DFT results

harmonic transition-state theory on r2SCAN+rVV10//rev-vdW-DF2 gives surface decomposition of (CH₃)₃CNH₂* to (CH₃)₃CNH* + H* on the Si termination of TaSi₂(10-12) (remark: the same calculation in rev-vdW-DF2 missed its lab check on barriers) a log₁₀ of the forward rate constant kf (s⁻¹) at 200 °C of 4.6, a log₁₀ of the forward rate constant kf (s⁻¹) at 300 °C of 6.1, a log₁₀ of the forward rate constant kf (s⁻¹) at 400 °C of 7.1, a log10 of the backward rate constant in site⁻¹ s⁻¹ at 300 °C and unit coverages of -1.5 and a log10 of the reaction probability per incident gas molecule at 300 °C of -0.9.